{"compound": "an isolated pair of neutral Mg and Ba atoms", "system": "lowest electronic state found", "method": "scalar-relativistic r2SCAN", "HOMO level at 0.5 Å separation [eV]": -2.60, "HOMO level at 0.6 Å separation [eV]": -3.31, "HOMO level at 0.7 Å separation [eV]": -3.44, "HOMO level at 0.8 Å separation [eV]": -3.14, "HOMO level at 0.9 Å separation [eV]": -3.12, "HOMO level at 1 Å separation [eV]": -3.06}
{"compound": "(001) SnF4 surface", "system": "ligand transfer F* + TiCl4 → Cl* + TiFCl3, which hands Cl to a top Sn atom (originally bonded to 6 F), A = 1.65 nm² per surface cell", "method": "RPBE//r2SCAN+rVV10", "remark": "r2SCAN+rVV10 missed its lab check on barriers", "Ea from the adsorbed state [eV]": 0.41, "ETS relative to the separated reactants [eV]": 1.01, "reverse barrier height referenced to the adsorbed products [eV]": 0.99, "overall activation energy with desorption included, taken as the largest climb from any state to a later one [eV]": 1.01}
{"compound": "reaction Ti(CH3C(CH3)O)* → Ti* + CH3C(CH3)O* on Si-terminated C49-TiSi2(021) (axes a < c < b)", "method": "harmonic transition-state theory on r2SCAN+rVV10//rev-vdW-DF2", "remark": "the same calculation in rev-vdW-DF2 missed its lab check on barriers; the surface itself rearranges; the saddle has no imaginary mode on a rigid slab", "base-10 logarithm of the per-site reverse rate constant in s⁻¹ at 300 °C and unit coverages": 7.7}
{"compound": "Mo(CH3NCH2)(N(CH3)2)3 adsorbed on Mo(110) precovered with 14.3 Si per nm²", "system": "lateral cell area: 1.75 nm²", "method": "RPBE//rev-vdW-DF2", "remark": "the same calculation in rev-vdW-DF2 missed its lab check on clean surfaces; an adsorbed state may be short-lived", "reaction energy to form it from solid molybdenum and gaseous CH4, NH3 and H2 [eV]": 11.28, "adsorption energy difference from the bare surface (positive if weaker) [eV]": 1.36}
{"compound": "adsorbed CH3C on the Si-terminated (112) surface of tetragonal WSi2", "system": "lateral cell area: 1.24 nm²", "method": "r2SCAN+rVV10//rev-vdW-DF2", "remark": "not checked against measurements; the surface itself rearranges; a forced packing, past saturation", "mean formation energy per adsorbate at 9.6 per nm², against CH4(g) and H2(g) [eV]": 2.47}
{"compound": "Cl-for-O substitution in amorphous In-Zn oxide with 5 In to every 1 Zn", "method": "HISS", "remark": "a learned potential made the glass; not checked against measurements; some sites trap no further electrons; some of its traps are shallow in r2SCAN, and may ionise in a larger cell", "standard deviation among sites of the thermodynamic charge transition level (+1/-1) [eV]": 0.26}
{"compound": "glassy ZrF4", "system": "top Zr atom (originally bonded to 6 F) carrying 2 acac (the surface has 2 F fewer), A = 1.39 nm² per surface cell", "method": "r2SCAN+rVV10", "remark": "a state may be metastable; crowded by its periodic images; one site of one small amorphous model", "Bader partial charge on the zirconium atom [e]": 2.86, "summed ligand Bader charge [e]": -1.10, "Zr atom outward displacement [Å]": -0.05, "d_min(Zr–surface) [Å]": 2.10, "number of bonds anchoring the zirconium atom to the surface that remain": 5}
{"compound": "MoO(HCl)(NH)Cl/β-Mo2N(001) (mixed Mo/N termination)", "method": "optB88-vdW//rev-vdW-DF2", "remark": "the same calculation in rev-vdW-DF2 missed its lab check; some starts fell apart, so it may be short-lived", "ΔEf (vs. Mo(s), HCl(g), NH3(g), H2O(g), H2(g)) [eV]": -3.63}
{"compound": "methylated a-SiO2 representing SiOCH, with surface densities of 2.8 nm⁻² for Si-CH3 and 1.4 nm⁻² for OH", "system": "reaction OH* + APTES → C9H22NO3Si* + H2O (APTES = (3-aminopropyl)triethoxysilane), slab cell with a surface area of 1.45 nm²", "method": "r2SCAN+rVV10", "remark": "one patch of a glass that a learned potential made; the slab may have a lower form", "dTS(H–O) of the bond formed in the reaction [Å]": 1.21, "dTS(Si–N) of the bond formed in the reaction [Å]": 1.83, "dTS(N–H) of the bond cleaved in the reaction [Å]": 1.31, "dTS(Si–O) of the bond cleaved in the reaction [Å]": 1.93, "lower limit on the imaginary-mode wavenumber at the TS [cm⁻¹]": 1090}
{"compound": "zinc blende Ga0.75Sc0.25N with Gd on 16.7% of the cation sites", "system": "stress-free, one quasi-random Ga28Sc12Gd8N48 cell", "method": "DFT-LDA", "remark": "not checked against measurements", "energy relative to the wurtzite phase [meV per formula unit]": 67.0}
{"compound": "Ir(CH3C(O)CC(CH3)O)(acac)2 adsorbed on Ir(111)", "system": "acac: acetylacetonate", "method": "optB88-vdW//rev-vdW-DF2", "remark": "the same calculation in rev-vdW-DF2 missed its lab check", "reaction energy to form it from solid iridium and gaseous CH4, H2O and H2 [eV]": 14.03}
{"compound": "Si(111) with one Cl on every top Si atom after Cl→F exchange of 2.6 per nm²", "system": "A = 1.15 nm² per surface cell", "method": "r2SCAN+rVV10", "remark": "this method missed its lab check on level shifts", "valence band maximum of the slab's upper half relative to vacuum [eV]": -6.13, "local LUMO energy in the slab's upper half (vacuum level as zero) [eV]": -4.94}